crystal  symmetry  functional  bulk elastic modulus [GPa]
hexagonal ytterbium gold germanide (YbAuGe)  #194  r2SCAN  74
cubic intermetallic Cr₂Os  #227  PBE  301
D019 VCo₃  #194  PBE  250
hexagonal zirconium palladium phosphide (ZrPdP)  #194  r2SCAN  164
AlTaO4  I41md  r2SCAN  238
tetragonal samarium manganese cobalt silicide (SmMnCoSi₂)  #119  r2SCAN  108
hexagonal intermetallic TiCuSn  #194  r2SCAN  125
triclinic mercury tungsten oxide (Hg₃WO₆)  #2  r2SCAN+rVV10  42